According to DFT (LDA), Sb-doped wurtzite GaN with Sb on 25% of cation sites (fully relaxed Ga36Sb12N48 supercell, one special quasi-random structure) (remark: not checked against measurements; the gap is narrow, which makes responses unsure; functionals disagree widely) has an electromechanical coupling kt² of 0.3 %.

At the DFT (r2SCAN) level, wurtzite GaN with Sc on 12.5% of the cation sites (stress-free, one quasi-random Ga42Sc6N48 cell) (remark: not checked against measurements) shows an electromechanical coupling kt² of 3.0 %.

At the r²SCAN+rVV10 level, AlN (wurtzite), Sr content 12.5% and Si content 12.5% of cation sites (fully relaxed Al36Sr6Si6N48 supercell, one special quasi-random structure) (remark: this method missed its lab check) shows an electromechanical coupling kt² of 3.7 %.

According to DFT (LDA), AlN (wurtzite), Be content 16.7% and Sn content 16.7% of cation sites (fully relaxed Al32Be8Sn8N48 supercell, one special quasi-random structure) (remark: the same calculation in r2SCAN+rVV10 missed its lab check) has an electromechanical coupling kt² of 6.6 %.

According to DFT (LDA), GaN (wurtzite), Mg content 4.17% and Si content 4.17% of cation sites (fully relaxed Ga44Mg2Si2N48 supercell, one special quasi-random structure) (remark: not checked against measurements) has an electromechanical coupling kt² of 1.9 %.

According to DFT-PBEsol, Gd-doped wurtzite GaN with Gd on 25% of cation sites (fully relaxed Ga36Gd12N48 supercell, one special quasi-random structure) (remark: not checked against measurements) has an electromechanical coupling kt² of 6.4 %.

At the DFT (r2SCAN) level, In-doped wurtzite AlN with In on 8.33% of cation sites (film orientation (0001), +3% biaxial strain, Al44In4N48 simulation cell, one quasi-random structure) (remark: the same calculation in r2SCAN+rVV10 missed its lab check) shows an electromechanical coupling kt² of 13.2 %.

According to DFT (r2SCAN), Nd-doped wurtzite GaN with Nd on 4.17% of cation sites (fully relaxed Ga46Nd2N48 supercell, one special quasi-random structure) (remark: not checked against measurements) has an electromechanical coupling kt² of 1.7 %.

According to DFT (r2SCAN), Al0.67Sc0.33N (wurtzite), Ca content 8.33% and Si content 8.33% of cation sites (fully relaxed Al24Sc16Si4Ca4N48 supercell, one special quasi-random structure) (remark: the same calculation in r2SCAN+rVV10 missed its lab check) has an electromechanical coupling kt² of 18.0 %.

According to DFT-PBEsol, wurtzite AlN with Zn on 4.17% of the cation sites and O on 4.17% of the anion sites (stress-free, one quasi-random Al46Zn2N46O2 cell) (remark: the same calculation in r2SCAN+rVV10 missed its lab check) has an electromechanical coupling kt² of 7.4 %.

At the DFT (r2SCAN) level, La-doped wurtzite Al0.75Sc0.25N with La on 16.7% of cation sites (film orientation (0001), -2% biaxial strain, Al28Sc12La8N48 simulation cell, one quasi-random structure) (remark: the same calculation in r2SCAN+rVV10 missed its lab check) shows an electromechanical coupling kt² of 5.5 %.

According to DFT-PBEsol, wurtzite AlN with 16.7% La on the cation sublattice, the La atoms occupying only every other basal plane (Al40La8N48 cell at its equilibrium lattice parameters) (remark: the same calculation in r2SCAN+rVV10 missed its lab check) has an electromechanical coupling kt² of 4.6 %.